First-principles data

(-111) facet of HfF4, reaction Hf* + 4 F* + 3 Hhfac(g) → Hf vacancy + HfF(hfac)3(g) + 3 HF(g) at a top Hf atom (originally bonded to 6 F), surface unit cell of 1.78 nm² by r2SCAN+rVV10 (remark: this method missed its lab check on which materials etch) -> overall reaction energy per atom removed 2.35 eV
wurtzite GaN (space group No. 186), complex of a Be interstitial defect and Mn replacing Ga, charge +2, spin 2, about Cs symmetry, nucleus: N with 1 Mn at 1.93 Å and 3 Ga at 1.97 to 1.98 Å, 1.93 Å from the atom with the most spin by r2SCAN on HSE06 geometries -> quadrupole coupling eQVzz/h of ¹⁴N 0.99 MHz, net spin on the atom (in its Voronoi cell) -0.056 electrons
monoclinic Ga2O3, complex of Fe replacing Ga and F replacing O, charge 0, spin 2, on the O site with 3 Ga at a mean 1.91 Å and the Ga site with 6 O at a mean 2.00 Å, about C1 symmetry, nucleus: Ga with 4 O at 1.82 to 1.87 Å, 3.3 Å from the atom with the most spin by DD-PBE0 on HSE06 geometries (remark: the isotropic part lacks core polarization) -> isotropic ⁶⁹Ga hyperfine coupling a 7.40 MHz, axial ⁶⁹Ga hyperfine coupling b (A∥ = a + 2b) 0.61 MHz
amorphous Ga-Zn-O with Ga:Zn = 1:5, Ga atom (bonded to 4 O at 1.82 to 1.85 Å), melt-quench model no. 3, without defects by LAK on r2SCAN geometries (remark: such values missed their lab check; a learned potential made the glass) -> quadrupole coupling C_Q of ⁷¹Ga -7.5 MHz
reaction HBr* → Br* + H* on Al-terminated D023-ZrAl3(110) by r2SCAN+rVV10//rev-vdW-DF2 (remark: the same calculation in rev-vdW-DF2 missed its lab check) -> activation barrier from the adsorbed reactant 0.06 eV, energy of the transition state relative to the gas-phase reactant -0.22 eV
hexagonal MoP (space group No. 187), substrate-free layer, 0.65 nm thick, parallel to the (11-20) plane, slab of 4 atomic layers, ordered H adlayer (5.6 atoms/nm²) on the top surface by r2SCAN meta-GGA (remark: this method missed its lab check on elements' work functions; magnetic here, unlike the bulk, perhaps spuriously) -> work function (mean of the top and bottom faces) 4.78 eV
cubic Y2O3, complex of a vacancy on the Y sublattice and N replacing O, defect charge +4, C1 point symmetry by r2SCAN meta-GGA -> mean distance from N to 3 O neighbours (for the defect's N) 1.255 Å, net spin moment 0 μB
cubic AlAs (space group No. 216), indium on the aluminum sublattice at the Al-core 90° Shockley partial dislocation, Burgers vector 1/6⟨112⟩, line along ⟨110⟩, glide plane (111), core structure: glide set, with the double-period reconstruction, one defect per 16.1 Å of line by r2SCAN meta-GGA (remark: this method missed its lab check in Si) -> binding energy to the dislocation (positive if they attract, Fermi level 0.78 eV above the valence band) 0.38 eV, binding energy to the dislocation (positive if they attract, Fermi level 1.29 eV above the valence band) 0.35 eV
amorphous phase of In-Ga-Zn-O with 1:1:2 cation stoichiometry, In atom (bonded to 5 O; 3.81 Å from the defect) at an O vacancy (charge +2; the missing O was bonded to 1 Ga and 3 Zn; nearest metals Zn at 2.1 Å, Zn at 2.3 Å, Ga at 2.9 Å, Zn at 2.9 Å and Zn at 3.4 Å) by r2SCAN meta-GGA (remark: not checked against measurements; a learned potential made the glass; without the cell's charged background, about 0.2 eV higher per unit of positive charge; with the core hole its sign may differ) -> initial-state In 1s binding-energy shift (relative to its element's mean in the defect-free film) -0.10 eV, initial-state In 1s binding-energy shift (relative to the same atom without the defect) -0.01 eV
wurtzite AlN, complex of Ca replacing Al and Ca replacing Al, charge -1, spin 1/2, about Cs symmetry, nucleus: N with 4 Al at 1.87 to 1.91 Å, 2.83 Å from the atom with the most spin, mean of 2 alike by HSE06 hybrid DFT -> principal ¹⁴N hyperfine value (smallest in size) 1.40 MHz, principal ¹⁴N hyperfine value (middle in size) 1.42 MHz, principal ¹⁴N hyperfine value (largest in size) 8.99 MHz, core-polarization part of the isotropic ¹⁴N hyperfine coupling -2.35 MHz
α-AlF3(11-20), reaction Al(Me2amd)3* → Al vacancy + Al(Me2amd)3(g) (Me2amd = N,N'-dimethylacetamidinate) at a top Al atom (originally bonded to 5 F), 1.39 nm² cell by rev-vdW-DF2//r2SCAN+rVV10 (remark: not checked against measurements; a state may be metastable) -> desorption energy of the etch product 3.85 eV
the aqueous oxidation of the Si-Ge bond of Si(GeH3)3-GeH3 (a cluster model of SiGe) by H2O2 with HCl, 3 further explicit waters, etchant at 1 mol/L, its parts already together, one-step oxidation by ωB97M-V/C-PCM//B3LYP-D4 (remark: this method missed its lab check; the change with temperature is unreliable; probably too high, as this functional overestimates saddles with a long O-O bond; ωB97M-V's barriers for Ge and SiGe are far above those from measured etch rates) -> log10 of the Eyring rate per bond in s⁻¹ (80 °C, 1 mol/L of preassociated etchant) -11.8